Computed values

When an orthorhombic WIrCo2(0 0 1) slab (space group Cmcm) (thickness t = 8.3 Å) is calculated with r2SCAN+rVV10, the total magnetic moment per atom is 0.47 μ_B/atom.